Q: What does PET-MAD-S 1.6 (machine-learned potential) give for ordered HgSe₀.₄Te₀.₆ (space group I4̄m2) (remark: without LO-TO splitting)?
A: The top zone-centre optical mode is 146 1/cm.

Q: What does PBEsol give for a Sb_Ta center in Ta₄N₅ (space group I4/m) (1/16 substitution)?
A: The density of electronic states g(E) within roughly 0.4 eV on either side of the Fermi level is 0.218 states/eV per atom.

Task: estimate the r2SCAN result for a Sb_Ta center in Ta₄LaO₁₂ (space group Im3̄m) (1/8 substitution).
Answer: lattice constant a 7.871 Å, average of the 6 shortest interatomic distances from the doping site 1.969 Å and ΔV/V (per-atom volumes) -0.345 %

Task: estimate the PBEsol result for a V_Y (q = 0) center (next to 3 P and 3 S) in Y₈CP₃S₄ (space group R3̄m) (32-atom supercell, referenced to the pure elements).
Answer: E_f 3.85 eV

Q: What does HSE06 give for a V_I (q = 0) center (next to 1 Mn) in MnCs₃I₅ (space group I4/mcm) (36-site supercell)?
A: The computed largest Eg near the Fermi energy is 2.939 eV, the total magnetization of the cell is 19 Bohr magnetons and the max. atomic spin moment ms is 4.599 Bohr magnetons.

Task: estimate the vdW-DF3-opt1 result for the Mo₃Ta₄(100) surface (space group C2/m) (10.1 Å thick film) (remark: doubtful: it includes the strain energy of another functional's geometry).
Answer: γ_surf 3.18 J/m^2

Task: estimate the r2SCAN result for Hf2NiP (space group P-1).
Answer: lattice constant a 3.573 Å, lattice parameter b 5.157 Å and cell length c 7.405 Å

Q: What does mBEEF give for a V_Pd (q = 0) center (site 2 of 2) in InPd₃Nb₁₂ (space group Pmmm) (32-site supercell)?
A: The density of electronic states g(E) within roughly 0.4 eV on either side of the Fermi level is 1.065 states/eV per atom.

Q: What does SevenNet-0 (machine-learned potential) give for a B_Si center in CdSiAs₂ (space group P4̄m2) (1/8 substitution)?
A: The ΔE_sub is 0.75 eV.

Task: estimate the r2SCAN+rVV10 result for a neutral V vacancy in V2MoCr (space group P4/mmm) (32-atom cell, from the pure elements).
Answer: E_f 3.80 eV

Task: estimate the PBEsol result for the Al₂GaCa₂(010) surface (space group C2/m) (6.7 Å thick film).
Answer: work function φ 3.47 eV

Task: estimate the r2SCAN+rVV10 result for TiZrTe₂Se₂ (space group P2/m).
Answer: density of electronic states g(E) within roughly 0.4 eV on either side of the Fermi level 0.341 states/eV per atom

Task: estimate the r2SCAN+D3(BJ) result for a neutral As-on-Ga antisite (site 1 of 2) in In4Ga2PAs5 (space group Pm) (24-atom cell).
Answer: computed electronic gap between occupied and empty levels 0.000 eV

Q: What does PBEsol give for a neutral Se vacancy (next to 6 Mg) in MgScSe2 (space group P-3m1) (36-atom cell, from the pure elements)?
A: The E_f is 3.80 eV.

Task: estimate the PET-MAD-S 1.6 (machine-learned potential) result for W9Tl2Si16 (space group C2) (middle pair).
Answer: defect pairing energy (negative when pairing is favourable) -0.514 eV

Task: estimate the r2SCAN+rVV10 result for HfPtSe3Te (space group C2/m) (remark: doubtful: it includes the strain energy of another functional's geometry).
Answer: formation enthalpy -0.84 eV per atom